Computed values

Crystal	Space group	Case	Method	Remark	Result
cubic Sc2O3	Ia-3	vacancy of Sc next to interstitial H, charge 0, C1 symmetry, local vibrational mode: the 2nd highest of 4, a bend or wag of H across its bond to O	DFT-r2SCAN	-	kinetic energy distribution (KED) fraction for the H atom in the defect 0.94; fraction of the mode's kinetic energy on one O atom 0.98 Å from the defect H atom 0.04; tilt of the defect H atom's oscillation direction away from ⟨110⟩ 4 °
N substituting for O near the a-SiO2/a-InGaZnO4 interface	-	layer: amorphous InGaZnO4, distance from interface 1: 3.0 Å, bonded atoms: 1 Ga + 1 In + 2 Zn	HISS	one site in one model; a metastable level in HSE06; not converged with the cell's size; the same calculation in HSE06 missed its lab check	(0/-1) charge transition level above the VBM of amorphous InGaZnO4 2.29 eV
dimerized Si(100) (2×1) with a single Cl chemisorbed on every dimer atom	-	one impact of a neutral 50 eV Ar atom, incident at 30° from the normal, on a line that passes 1.19 Å from Cl 1.9 Å above the top and 1.03 Å from Si 1.2 Å below the top, slab at 0 K	r2SCAN molecular dynamics	not checked against measurements; one trajectory, not a mean	reflected Ar kinetic energy 2.14 eV; fraction of incident energy retained by the reflected Ar 4.3 %; polar emission angle of reflected argon, measured from the target normal 37 °; angle between the incident and final velocities of the scattered Ar 128 °
BN	F-43m	Si on B's site next to a vacancy of B, charge +1, spin 3/2, about Cs symmetry, nucleus: N with 3 B at 1.53 Å, with the most spin	r2SCAN on HSE06 geometries	-	CQ(¹⁴N) 2.65 MHz; Voronoi atomic spin population ρ 0.680 electrons
an extra O atom in amorphous W2C	-	in one cell, at the most stable site, with nearby atoms W 2.08, W 2.14, W 2.14, W 2.15 Å away	DFT-r2SCAN	a learned potential made the glass	O Bader charge -1.19 e; approximate partial molar volume of oxygen (per atom) 6.1 Å^3; Δr_max over all host atoms (found for W) 1.45 angstrom
amorphous gallium zinc oxide with an atomic Ga:Zn ratio of 5:1	-	Ga atom (with a share of the trapped electrons; neighbours O at 1.86, 1.88 and 1.90 Å; nearest metal Ga at 2.40 Å; 2.78 Å from the defect) at interstitial H (charge -1; as a hydroxyl; nearest metals Ga at 2.5 Å, Ga at 2.8 Å, Ga at 2.8 Å, Ga at 2.8 Å and Zn at 3.2 Å)	HSE06 ΔSCF on r2SCAN geometries	not checked against measurements; a learned potential made the glass; metals trap two of the electrons; without the cell's charged background, about 0.2 eV higher per unit of positive charge	XPS chemical shift ΔEb of the Ga 2p level relative to its mean in the defect-free film -0.71 eV
(101)-oriented alpha-cristobalite SiO2 with a silanol number of 4.9 OH/nm2 (all single silanols)	-	reaction O-ZnMe* + NH3 → O-Zn(NH2)* + CH4 (co-reactant's ligand exchange; following O-H* + ZnMe2 → O-ZnMe* + CH4; the grafted Zn is bonded to one O of the surface), computational cell spanning 1.63 nm^2	transition-state theory on rev-vdW-DF2//r2SCAN+rVV10	r2SCAN+rVV10 missed its lab check on barriers	log10 of the rate constant (s⁻¹) for reaction from the adsorbed state at 300 °C 4.1; log10 of the rate constant (s⁻¹) for reaction from the adsorbed state at 400 °C 5.3
antipolar Pbca phase of HfO2 with La and P substituted on 9.38% and 9.38% of the cation sites, respectively	-	cell and ions relaxed to zero stress, single Hf26La3P3O64 SQS cell	r2SCAN+rVV10	-	CN_eff(La) 6.5; average bond length of La 2.383 angstrom; CN_eff(Hf) 6.4; average bond length of Hf 2.122 angstrom; CN_eff(P) 4.4; average bond length of P 1.627 angstrom